Computed values

With r²SCAN, we obtain for the (221) B2 TiCo surface a work function of 3.6 eV. Calculations on the (100) surface of DySe (space group Fm-3m) with r²SCAN yield a work function of 2.7 eV. With r²SCAN, we obtain for the (01-18) Zr4TlC3 surface (space group R-3m) a work function of 3.6 eV. When ScB2 (P6/mmm) is measured, the work function is 2.9 eV (298 K). With r²SCAN, we obtain for the (10-11) surface of AlB2-type ScB2 (space group P6/mmm) a work function of 3.7 eV.